Computed values

Crystal	Space group	System	Functional	Remark	Result
Sr2Ni2As2N	C2/m, No. 12	Sn(As), on 1 of 8 sublattice sites	DFT (PBEsol)	-	average DOS within approximately ±0.4 eV of the Fermi level 0.592 states/eV per atom
CsAgF3	Cmmm, No. 65	V(Cs)[0], 30 atoms/cell	rVV10	-	average DOS within approximately ±0.4 eV of the Fermi level 0.247 states/eV per atom
SrTiPt2Al	I-4m2, No. 119	V(Sr)[0], 25 atoms/cell	DFT (r2SCAN)	-	average DOS within approximately ±0.4 eV of the Fermi level 0.866 states/eV per atom
Ti5In3	Cmmm, No. 65	-	DFT (LDA)	-	average DOS within approximately ±0.4 eV of the Fermi level 1.265 states/eV per atom
W3CrB4	P1	-	DFT (r2SCAN)	-	average DOS within approximately ±0.4 eV of the Fermi level 0.418 states/eV per atom
Mo5B2P	Fmmm	Ga substituting for B, 1 in 8	r2SCAN-L	-	average DOS within approximately ±0.4 eV of the Fermi level 0.673 states/eV per atom
A15 Nb3Al	-	Cd(Al), with 25% cadmium	MVS	-	average DOS within approximately ±0.4 eV of the Fermi level 1.148 states/eV per atom
CrPd5P	P4/mmm, No. 123	V(Cr)[0], 28 atoms/cell	HISS	-	average DOS within approximately ±0.4 eV of the Fermi level 0.241 states/eV per atom; spin polarization near EF 11.74 %; total spin magnetic moment of the cell 10.51 μB; largest atomic spin magnetic moment 3.577 μB
Ge5Te6	C2/m, No. 12	Sb(Ge) (site 1 of 3), on 1 of 15 sublattice sites	HSE03	-	average DOS within approximately ±0.4 eV of the Fermi level 0.457 states/eV per atom
YNiSi	I4_1md, No. 109	Cu(Ni), on 1 of 10 sublattice sites	DFT (LDA)	-	average DOS within approximately ±0.4 eV of the Fermi level 0.711 states/eV per atom
Si5C	Cmc2_1, No. 36	N(C), on 1 of 6 sublattice sites	OFR2	-	average DOS within approximately ±0.4 eV of the Fermi level 0.111 states/eV per atom
Sc5Sn3	P6_3/mcm, No. 193	-	BEEF-vdW	-	average DOS within approximately ±0.4 eV of the Fermi level 0.791 states/eV per atom
AgInSeTe	R3m	I substituting for Te, 1 in 7	BEEF-vdW	-	average DOS within approximately ±0.4 eV of the Fermi level 0.235 states/eV per atom
Na8Cu5O10	Cm, No. 8	V(Na)[0] (site 4 of 5), 46 atoms/cell	DFT (PBEsol)	-	average DOS within approximately ±0.4 eV of the Fermi level 0.312 states/eV per atom; spin polarization near EF 31.23 %; total spin magnetic moment of the cell 4.339 μB; largest atomic spin magnetic moment 0.334 μB
Y4ZnC2Bi	P-6m2, No. 187	Zr(Y) (site 2 of 2), on 1 of 16 sublattice sites	DFT (PBEsol)	-	average DOS within approximately ±0.4 eV of the Fermi level 0.633 states/eV per atom
Fe3Pd4Ni	C2/m, No. 12	Ag(Pd), on 1 of 16 sublattice sites	DFT (PBEsol)	-	average DOS within approximately ±0.4 eV of the Fermi level 0.861 states/eV per atom; spin polarization near EF -59.63 %; total spin magnetic moment of the cell 43.56 μB; largest atomic spin magnetic moment 3.164 μB
VNb2TaC4	R-3m, No. 166	N(C) (next to 3 Nb and 3 Ta), on 1 of 16 sublattice sites	r2SCAN+SOC	-	average DOS within approximately ±0.4 eV of the Fermi level 0.386 states/eV per atom
HfZr5N6	P-6m2, No. 187	-	N12	-	average DOS within approximately ±0.4 eV of the Fermi level 0.262 states/eV per atom
Y3Fe8Ni	R-3m, No. 166	V(Y)[0] (16-fold site), 36 atoms/cell	DFT (PBEsol)	-	average DOS within approximately ±0.4 eV of the Fermi level 1.072 states/eV per atom; spin polarization near EF -24.80 %; total spin magnetic moment of the cell 48.81 μB; largest atomic spin magnetic moment 2.293 μB
IrPt2Al3	I4/mmm, No. 139	-	OFR2	-	average DOS within approximately ±0.4 eV of the Fermi level 0.229 states/eV per atom
La5Ru2Au	Fmmm, No. 69	V(Au)[0], 32 atoms/cell	DFT (r2SCAN)	-	average DOS within approximately ±0.4 eV of the Fermi level 0.891 states/eV per atom
Co2Mn3O8	C2/m, No. 12	Mn(Co)[0], 26 atoms/cell	DFT (PBEsol)	doubtful: the moment doesn't fit the electron count, so bands are partly filled on this k-mesh	average DOS within approximately ±0.4 eV of the Fermi level 0.433 states/eV per atom; spin polarization near EF 25.82 %; total spin magnetic moment of the cell 4.191 μB; largest atomic spin magnetic moment 3.327 μB
SrAuSi	P-6m2, No. 187	Sn(Si), on 1 of 8 sublattice sites	DFT (r2SCAN)	-	average DOS within approximately ±0.4 eV of the Fermi level 0.503 states/eV per atom
K3HfTa2O9	P-3m1, No. 164	-	hybrid DFT (HSE06)	-	average DOS within approximately ±0.4 eV of the Fermi level 0.346 states/eV per atom